First-principles data

1. monoclinic MnZnCl<sub>4</sub> (C2/m, #12), two-dimensional (2D) nanosheet, 1 layer: vdW-DF (remark: doubtful: it includes the strain energy of another functional's geometry) energy of formation -1.37 eV per atom
2. InGaTe<sub>2</sub>, Cd atom occupying a Ga lattice site (Cd<sub>Ga</sub>) in a sheet, 1 in 9: PBEsol+D3 (remark: doubtful: it includes the strain energy of another functional's geometry) substitution energy 0.86 eV